DFT results

Compound & System & Functional & Remark & Result \\
\hline
glassy InGaZnO$_4$ & O atom (neighbours Ga at 1.85 Å (which has 4 O), Ga at 1.89 Å (4 O), In at 2.15 Å (6 O); 2.51 Å from the defect) at an O vacancy (charge +2; the missing O was bonded to 2 Ga and 1 Zn; nearest metals Zn at 1.6 Å, Ga at 2.3 Å, Ga at 2.3 Å, Ga at 2.6 Å and Ga at 3.2 Å) & LAK on r2SCAN geometries & such values missed their lab check; a learned potential made the glass & C_Q(¹⁷O) 4.03 MHz; quadrupole asymmetry parameter η 0.51 \\
In-Ga-Zn oxide (amorphous, 2:2:1 metal atomic ratio) & O atom (bonded to 1 In, 1 Ga and 2 Zn; 3.77 Å from the defect) at interstitial H (charge +1; as a hydroxyl; nearest metals Zn at 2.4 Å, Zn at 2.6 Å, In at 2.7 Å, In at 2.7 Å and In at 2.8 Å) & r2SCAN meta-GGA & such values missed their lab check; a learned potential made the glass & C_Q(¹⁷O) 2.52 MHz; quadrupole asymmetry parameter η 0.83 \\
amorphous indium-gallium oxide (3:1 In:Ga) & O atom (bonded to 1 In and 2 Ga at 1.84 to 2.18 Å), pristine, quenched model 3 & r2SCAN meta-GGA & such values missed their lab check; a learned potential made the glass & C_Q(¹⁷O) 3.83 MHz; quadrupole asymmetry parameter η 0.71 \\
In-Ga-Zn oxide (amorphous, 1:3:6 metal atomic ratio) & O atom (bonded to 1 In, 1 Ga and 2 Zn at 1.81 to 2.49 Å), pristine, quenched model 4 & r2SCAN meta-GGA & such values missed their lab check; a learned potential made the glass & C_Q(¹⁷O) -2.07 MHz; quadrupole asymmetry parameter η 0.47 \\
glassy Ga$_2$O$_3$ & O atom (bonded to 3 Ga at 1.85 to 1.90 Å), pristine, quenched model 4 & LAK on r2SCAN geometries & such values missed their lab check; a learned potential made the glass & C_Q(¹⁷O) 5.73 MHz \\
amorphous In-Zn oxide (In:Zn = 1:3) & O atom (bonded to 3 Zn; 3.33 Å from the defect) at an O vacancy (charge +2; the missing O was bonded to 4 Zn; nearest metals Zn at 2.4 Å, Zn at 2.5 Å, Zn at 2.5 Å, Zn at 2.6 Å and Zn at 2.8 Å) & r2SCAN meta-GGA & such values missed their lab check; a learned potential made the glass & C_Q(¹⁷O) 4.60 MHz; quadrupole asymmetry parameter η 0.75 \\
In-Ga-Zn oxide (amorphous, 2:1:2 metal atomic ratio) & O atom (of a hydroxyl; neighbours Zn at 1.92 Å (which has 4 O), In at 2.18 Å (5 O); H at 0.990 Å; 0.99 Å from the defect) at interstitial H (charge +1; as a hydroxyl; nearest metals Zn at 2.4 Å, In at 2.5 Å, Ga at 2.5 Å, Ga at 2.5 Å and Zn at 2.6 Å) & r2SCAN meta-GGA & such values missed their lab check; a learned potential made the glass & C_Q(¹⁷O) -5.06 MHz; quadrupole asymmetry parameter η 0.27 \\
amorphous In-Ga oxide (In:Ga = 1:1) & O atom (bonded to 3 In; 1.68 Å from the defect) at interstitial H (charge -1; as a hydroxyl; nearest metals Ga at 2.3 Å, In at 2.5 Å, In at 2.8 Å, In at 3.1 Å and In at 3.4 Å) & HSE06 on r2SCAN geometries & such values missed their lab check; a learned potential made the glass; metals trap two of the electrons, and in HSE06 such forms are almost never as stable as charge +1; includes a lasting rearrangement of the glass & C_Q(¹⁷O) 3.41 MHz \\
amorphous indium-zinc oxide (2:1 In:Zn) & O atom (bonded to 2 In and 1 Zn; 2.90 Å from the defect) at an O vacancy holding one H (charge +1; as H on metal; the missing O was bonded to 4 In; nearest metals In at 2.1 Å, In at 2.2 Å, In at 2.6 Å, In at 3.0 Å and In at 3.5 Å) & HSE06 on r2SCAN geometries & such values missed their lab check; a learned potential made the glass & C_Q(¹⁷O) 5.43 MHz \\
amorphous In-Ga-Zn oxide (In:Ga:Zn = 2:1:3) & O atom (bonded to 1 In and 3 Zn; 3.97 Å from the defect) at an O vacancy holding one H (charge +1; as H on metal; the missing O was bonded to 2 In and 2 Zn; nearest metals In at 1.9 Å, Zn at 1.9 Å, In at 2.4 Å, Zn at 2.4 Å and Zn at 3.7 Å) & HSE06 on r2SCAN geometries & such values missed their lab check; a learned potential made the glass & C_Q(¹⁷O) -1.67 MHz \\
amorphous In-Ga oxide (In:Ga = 2:1) & O atom (bonded to 2 In and 1 Ga; 2.69 Å from the defect) at interstitial H (charge -1; as H on metal; nearest metals Ga at 1.8 Å, In at 1.8 Å, In at 2.9 Å, Ga at 3.0 Å and Ga at 3.3 Å) & r2SCAN meta-GGA & such values missed their lab check; a learned potential made the glass; usually not the lowest form at this charge & C_Q(¹⁷O) 4.79 MHz; quadrupole asymmetry parameter η 0.44 \\
amorphous In-Ga-Zn oxide (In:Ga:Zn = 5:1:6) & O atom (bonded to 1 In and 3 Zn; 3.43 Å from the defect) at interstitial H (charge +1; as a hydroxyl; nearest metals Zn at 2.4 Å, Zn at 2.5 Å, In at 2.5 Å, Zn at 2.5 Å and Ga at 2.6 Å) & HSE06 on r2SCAN geometries & such values missed their lab check; a learned potential made the glass & C_Q(¹⁷O) 1.87 MHz \\